Calculated properties

formula, case, method, remark, Zn solution energy with wurtzite ZnO as source and monoclinic ZrO2 as sink [eV per Zn], change in vacuum-level offset upon doping (face nearer the dopants minus far face) [eV]
vacuum-separated ZrO2 (100) slab containing 6 cation planes and constructed from the non-centrosymmetric orthorhombic structure (space group Pca2_1), "polar axis along c, 1×2 supercell, clean surfaces, 1 Zn substituting for Zr in the second cation layer, 1 O vacancy, both per 51 Å² supercell", LDA on r2SCAN+rVV10 geometries, not checked against measurements, 0.783, 0.17